Simulation summary

crystal; space group; case; functional; result
EuAl2Se4; Cccm, no. 66; T = 600 K; r2SCAN+rVV10; "median phonon group velocity (heat-carrying modes, minimum-κ direction) 1.5 km/s; median lifetime of the phonons responsible for heat conduction along the hardest heat-flow direction 6.0 ps"
LiTaO3; P-1, no. 2; -; DFT-r2SCAN; ω_LO,max 809 cm-1
Zn2MnPd2O8; C2/m, no. 12; T = 600 K; DFT-r2SCAN; "median phonon group velocity (heat-carrying modes, minimum-κ direction) 2.5 km/s; median lifetime of the phonons responsible for heat conduction along the hardest heat-flow direction 15 ps"
Ba3WO6; Fm-3m, no. 225; W 4f7/2 core level; DFT-HSE06; binding energy with respect to the top of the valence band 32.38 eV